When the reaction W((CH3)3CN)2(N(CH3)2)2(g) + CH3CH2OH(g) → W(s) + 2 CH3NCH2(g) + CH3CHO(g) + 2 CH3CN(g) + 4 CH4(g) is calculated with r2SCAN+rVV10//rev-vdW-DF2 (remark: this method missed its lab check, putting depositions too far uphill), the ΔE_elec of reaction is 4.07 eV, the thermodynamic driving force as ΔG of reaction at 200 °C, each gas at 1 bar is -1.74 eV, the thermodynamic driving force as ΔG of reaction at 300 °C, each gas at 1 bar is -2.80 eV and the thermodynamic driving force as ΔG of reaction at 400 °C, each gas at 1 bar is -3.85 eV. When a free-standing 1.13 nm thick (100) film of HfN (Fm-3m) (5 atomic layers, 300 K, current along [011]) is calculated with RPBE on rescaled r2SCAN geometries (remark: not checked against measurements), the ballistic conductance per unit width at E − EF = -0.2 eV is 13.7 G₀/nm, the ballistic conductance per unit width at E − EF = -0.1 eV is 14.0 G₀/nm, the ballistic conductance per unit width at E − EF = +0.1 eV is 14.0 G₀/nm and the ballistic conductance per unit width at E − EF = +0.2 eV is 14.4 G₀/nm. We ran r2SCAN on an H atom (of a hydroxyl; nearest O at 0.982 and 1.82 Å; its O has In at 2.14 Å (which has 6 O), In at 2.24 Å (6 O)) at interstitial H (charge -1; as a hydroxyl; nearest metals In at 2.6 Å, In at 2.6 Å, In at 2.7 Å, In at 2.7 Å and In at 3.1 Å) in amorphous In-Ga oxide (In:Ga = 3:1) (remark: such values missed their lab check, which had only other elements; a learned potential made the glass; metals trap two of the electrons, and in HSE06 such forms are almost never as stable as charge +1; includes a lasting rearrangement of the glass) and found that its electric quadrupole coupling constant C_Q of the ²H nucleus is 0.238 MHz and its ηQ is 0.07. When a surface Ga atom (bonded to 3 N, and to Cl of the adsorbate; level with the adsorbate-free surface's top heavy atom; one of 2 alike) beside intact adsorbed ZrCl4 on bare GaN(10-10) (coverage 1.01 per nm²) is calculated with r2SCAN+rVV10, the shortest Ga–N bond length is 1.83 Å, the longest Ga–N bond is 1.95 Å and the Ga(surface)-Cl(adsorbate) bond distance is 2.42 Å.